Computed values

HSE06 on r2SCAN geometries gives an O atom (bonded to 3 In and 1 Zn; 3.42 Å from the defect) at an O vacancy holding one H (charge +1; as H on metal; the missing O was bonded to 2 In and 1 Ga; nearest metals Ga at 1.9 Å, In at 2.0 Å, In at 2.4 Å, Ga at 3.3 Å and Zn at 3.4 Å) in a-InGaZnO4 (cooling rate 3 K/ps) (remark: such values missed their lab check; a learned potential made the glass) an electric quadrupole coupling constant C_Q of the O-17 nucleus of 2.79 MHz.